crystal; space group; lab value; theory; remark; result
Sc2CoGe2; C2/m; -; r²SCAN; -; "lead of parallel spins with both orders on one structure -7.7 meV per magnetic atom; change of the lead of parallel spins for each 1% more volume -0.34 meV per magnetic atom; size of the moments with parallel spins over that in the opposed order 1.07; excess volume of parallel spins over the opposed order -0.06 %"
hexagonal Cs6AuO2Cl; P-6m2, hexagonal; -; HSE; -; computed least direct gap 2.65 eV
monoclinic SbOCl7; Cm, monoclinic; -; r2SCAN+D4; -; energy of formation -0.5 eV/atom
CoRhF6; P-1; -; r2SCAN+U; -; "density 4.69 g/cm³; energy above competing phases -1 meV/atom"
Zr2CoAl3; R-3m; -; GGA-PBE; -; energy of formation -0.5 eV/atom
monoclinic NbS4; C2/m, monoclinic; -; r²SCAN; -; electronic permittivity by r2SCAN 6.17
rhombohedral Lu2CTe; R-3m, rhombohedral; -; GGA-PBEsol; -; net moment 0.0 μB/atom
tetragonal CeHfO4; P-4m2, tetragonal; -; HSE; -; computed band gap 3.7 eV
trigonal LiSr2Be2AlO6; P-3m1, trigonal; -; r²SCAN; -; volume 11 Å³/atom
orthorhombic CoF2·2H2O; Imm2, orthorhombic; -; r2SCAN+U+rVV10; -; "largest atomic moment 2.61 μB; magnetisation 0.00 T; lead of parallel spins over the best other order -29 meV per magnetic atom"
tetragonal PbCrF4; P4/mbm, tetragonal; -; r2SCAN+U; the magnetic order is undecided; net moment 0.7 μB/atom
KBiS2; R-3m; -; GGA-PBE; -; energy of formation -0.8 eV/atom
tetragonal Na2Pt2In; P4/mbm, tetragonal; -; r²SCAN; -; energy of formation -0.4 eV/atom
orthorhombic Sr2SmAlO5; Fmmm, orthorhombic; -; HSE; -; "density 5.82 g/cm³; energy above competing phases 32 meV/atom"
trigonal Pb7Th3Si6O25; P3, trigonal; -; r²SCAN; -; energy above competing phases 46 meV/atom
triclinic FeTcO3; P-1, triclinic; -; r2SCAN+U; -; "density 6.16 g/cm³; energy above competing phases 25 meV/atom"
tetragonal KN3; I4/mcm; -; an optimally tuned hybrid (PBE-based); -; "computed excess of the least direct gap over the band gap, by the optimally tuned hybrid 0.00 eV; tuned share of exact exchange at short range 43.6 %; spread of the Wannier function that it's tuned on 2.37 Å²"
Na6Si2O7; R-3; Na6Si2O7 (phase not stated): formation enthalpy -2.5095 eV/atom (298 K); GGA-PBEsol; -; energy of formation -2.2 eV/atom
BaIr2Sb2; I4/mmm; -; r2SCAN+rVV10; -; volume 25 Å³/atom
SrPbF4; P4/mmm; -; r2SCAN+rVV10; -; net moment 0.0 μB/atom
TlInThF6; P-6; -; HSE; -; computed band gap 3.4 eV
monoclinic PaSe2Cl; Pm, monoclinic; -; HSE; -; computed least direct gap 1.29 eV
NaMnO2; I-42d; NaMnO2 (β, Pmmn): density 4.2 g/cm³; r2SCAN+U; -; "density 3.79 g/cm³; energy above competing phases 212 meV/atom"
tetragonal MnBi2; I4/mcm, tetragonal; -; GGA-PBE; -; volume 24 Å³/atom
monoclinic Li2RhF7; C2/c, monoclinic; -; r²SCAN; -; computed band gap 0.3 eV
orthorhombic AsPO4; Pnma, orthorhombic; -; r2SCAN+rVV10; -; computed least direct gap 5.48 eV
monoclinic ClF; P21/c, monoclinic; -; the RPA on formation and cohesion (on PBEsol's orbitals); -; "formation energy by the RPA -0.27 eV per atom; cohesive energy by the RPA 1.09 eV per atom"
rhombohedral IrTe6Cl3; R-3c, rhombohedral; -; r2SCAN+rVV10; -; volume 28 Å³/atom
MnSO4; Pnma; MnSO4 (α, Cmcm): density 3.46 g/cm³ (X-ray density, from lattice constants); r2SCAN+U; -; density 3.30 g/cm³
cubic NaNbF6; Fm-3m, cubic; -; r2SCAN+U; -; volume 18 Å³/atom
hexagonal KOs2In6Sn3; P6/mmm, hexagonal; -; r²SCAN; -; energy of formation -0.1 eV/atom
monoclinic CrVTe4; P2/m, monoclinic; -; r²SCAN; -; "density 6.53 g/cm³; energy above competing phases 25 meV/atom; cohesive energy 3.31 eV/atom; states at Fermi level 0.24 per eV per atom"